Ba6PtAs2 in C2/m; r²SCAN+rVV10; elastic tensor component C46 3.4 GPa
Mg2AuZn in Cmcm, orthorhombic; r2SCAN; elastic tensor component C11 133 GPa; elastic tensor component C12 49.0 GPa; elastic tensor component C13 33.8 GPa; elastic tensor component C22 136 GPa; elastic tensor component C23 38.6 GPa; elastic tensor component C33 151 GPa
Li2Ta4O11 in R-3c, rhombohedral; r2SCAN; elastic tensor component C11 235 GPa; elastic tensor component C12 195 GPa; elastic tensor component C13 92.4 GPa; elastic tensor component C33 302 GPa; elastic tensor component C44 95.4 GPa; elastic tensor component C14 -9.6 GPa
MgZr5N6 in C2/m; r2SCAN; elastic tensor component C44 173 GPa; elastic tensor component C55 177 GPa; elastic tensor component C66 163 GPa; elastic tensor component C15 -21.2 GPa; elastic tensor component C25 21.6 GPa; elastic tensor component C35 -0.6 GPa
RhAsP in P21, monoclinic; r2SCAN; elastic tensor component C11 305 GPa; elastic tensor component C12 75.8 GPa; elastic tensor component C13 88.2 GPa; elastic tensor component C22 383 GPa; elastic tensor component C23 72.3 GPa; elastic tensor component C33 316 GPa
SrPd3Al5 in Cmcm; r2SCAN; elastic tensor component C11 145 GPa; elastic tensor component C12 64.0 GPa; elastic tensor component C13 74.2 GPa; elastic tensor component C22 198 GPa; elastic tensor component C23 49.2 GPa; elastic tensor component C33 142 GPa
LaTi11O20 in P-1, triclinic; r²SCAN+U; elastic tensor component C45 -2.3 GPa; elastic tensor component C46 -0.4 GPa; elastic tensor component C56 -2.3 GPa
Mo2GaC in R3m, rhombohedral; r2SCAN; elastic tensor component C11 345 GPa; elastic tensor component C12 106 GPa; elastic tensor component C13 162 GPa; elastic tensor component C33 349 GPa; elastic tensor component C44 143 GPa; elastic tensor component C14 -14.2 GPa
ScHf2Fe in Cmcm; r2SCAN; elastic tensor component C11 138 GPa; elastic tensor component C12 57.4 GPa; elastic tensor component C13 81.2 GPa; elastic tensor component C22 148 GPa; elastic tensor component C23 78.5 GPa; elastic tensor component C33 128 GPa
γ′-Pt3Al; r2SCAN; elastic tensor component C11 350 GPa; elastic tensor component C12 197 GPa; elastic tensor component C44 121 GPa
La2Ru3Ir in R-3m; r2SCAN; elastic tensor component C11 183 GPa; elastic tensor component C12 169 GPa; elastic tensor component C13 140 GPa; elastic tensor component C33 181 GPa; elastic tensor component C44 28.5 GPa; elastic tensor component C14 9.2 GPa
La6ScIn5 in P2/m; r2SCAN; elastic tensor component C44 29.1 GPa; elastic tensor component C55 12.9 GPa; elastic tensor component C66 29.0 GPa; elastic tensor component C15 -1.9 GPa; elastic tensor component C25 6.2 GPa; elastic tensor component C35 7.8 GPa
MnTi4Se8 in C2/m; r2SCAN; elastic tensor component C46 -4.2 GPa
Zn2MnTaO6 in P1; r²SCAN+U; elastic tensor component C44 67.5 GPa; elastic tensor component C55 82.0 GPa; elastic tensor component C66 90.6 GPa; elastic tensor component C14 16.1 GPa; elastic tensor component C15 -11.8 GPa; elastic tensor component C16 20.1 GPa
AgScS2 in R3m, rhombohedral; r2SCAN; elastic tensor component C11 112 GPa; elastic tensor component C12 42.7 GPa; elastic tensor component C13 51.1 GPa; elastic tensor component C33 156 GPa; elastic tensor component C44 10.6 GPa; elastic tensor component C14 -4.9 GPa
NaMo2O2(PO4)(P2O7) in P21/c, monoclinic; r²SCAN+U; elastic tensor component C46 3.0 GPa
Na2Li3FeO4 in Pnnm, orthorhombic; r²SCAN+U; elastic tensor component C11 140 GPa; elastic tensor component C12 30.2 GPa; elastic tensor component C13 56.7 GPa; elastic tensor component C22 128 GPa; elastic tensor component C23 45.2 GPa; elastic tensor component C33 151 GPa
YNpO4(OH)2 in P-1, triclinic; r2SCAN; elastic tensor component C11 78.7 GPa; elastic tensor component C12 5.1 GPa; elastic tensor component C13 42.0 GPa; elastic tensor component C22 58.5 GPa; elastic tensor component C23 38.6 GPa; elastic tensor component C33 111 GPa
Ca2RhVO6 in P21/c, monoclinic; r2SCAN; elastic tensor component C44 96.1 GPa; elastic tensor component C55 78.6 GPa; elastic tensor component C66 108 GPa; elastic tensor component C15 -5.2 GPa; elastic tensor component C25 -11.6 GPa; elastic tensor component C35 22.4 GPa
Zn2CrSbO6 in P21/m, monoclinic; r²SCAN+U; elastic tensor component C46 -1.7 GPa
C13H15NO3 in P-1, triclinic; r²SCAN+rVV10; elastic tensor component C24 0.0 GPa; elastic tensor component C25 0.2 GPa; elastic tensor component C26 2.2 GPa; elastic tensor component C34 3.8 GPa; elastic tensor component C35 -5.8 GPa; elastic tensor component C36 0.7 GPa
baddeleyite-type TiO2 in P21/c; r2SCAN; elastic tensor component C44 63.6 GPa; elastic tensor component C55 100 GPa; elastic tensor component C66 125 GPa; elastic tensor component C15 59.5 GPa; elastic tensor component C25 10.9 GPa; elastic tensor component C35 -12.1 GPa
VPt12Zn3 in P4/mmm, tetragonal; r2SCAN; elastic tensor component C11 331 GPa; elastic tensor component C12 196 GPa; elastic tensor component C13 198 GPa; elastic tensor component C33 321 GPa; elastic tensor component C44 111 GPa; elastic tensor component C66 114 GPa
Sr3Zr2Nb2O12 in R-3m, rhombohedral; r2SCAN; elastic tensor component C11 302 GPa; elastic tensor component C12 113 GPa; elastic tensor component C13 128 GPa; elastic tensor component C33 280 GPa; elastic tensor component C44 124 GPa; elastic tensor component C14 31.9 GPa
ScZr2Ir2 in Cmcm; r2SCAN; elastic tensor component C11 232 GPa; elastic tensor component C12 128 GPa; elastic tensor component C13 115 GPa; elastic tensor component C22 246 GPa; elastic tensor component C23 107 GPa; elastic tensor component C33 234 GPa
SrPb in Cmcm, orthorhombic; r2SCAN; elastic tensor component C44 17.6 GPa; elastic tensor component C55 29.8 GPa; elastic tensor component C66 11.4 GPa
Hf4NbC5 in R-3m, rhombohedral; r2SCAN; elastic tensor component C11 528 GPa; elastic tensor component C12 121 GPa; elastic tensor component C13 129 GPa; elastic tensor component C33 519 GPa; elastic tensor component C44 209 GPa; elastic tensor component C14 12.4 GPa
V3O5F in Pm, monoclinic; r²SCAN+U; elastic tensor component C44 110 GPa; elastic tensor component C55 52.3 GPa; elastic tensor component C66 100 GPa; elastic tensor component C15 3.5 GPa; elastic tensor component C25 -1.2 GPa; elastic tensor component C35 -2.5 GPa
BaRuF6 in P-1; r2SCAN; elastic tensor component C45 3.1 GPa; elastic tensor component C46 3.3 GPa; elastic tensor component C56 1.7 GPa
CuZn2F8 in C2/m, monoclinic; r2SCAN; elastic tensor component C44 27.0 GPa; elastic tensor component C55 13.8 GPa; elastic tensor component C66 28.9 GPa; elastic tensor component C15 -18.7 GPa; elastic tensor component C25 -0.1 GPa; elastic tensor component C35 -4.0 GPa
Ca2PtRhO6 in C2/m, monoclinic; r2SCAN; elastic tensor component C11 234 GPa; elastic tensor component C12 106 GPa; elastic tensor component C13 128 GPa; elastic tensor component C22 371 GPa; elastic tensor component C23 72.9 GPa; elastic tensor component C33 356 GPa
C6H15ClN2S in P-1; r²SCAN+rVV10; elastic tensor component C24 -1.4 GPa; elastic tensor component C25 -0.3 GPa; elastic tensor component C26 0.4 GPa; elastic tensor component C34 3.3 GPa; elastic tensor component C35 1.2 GPa; elastic tensor component C36 -0.8 GPa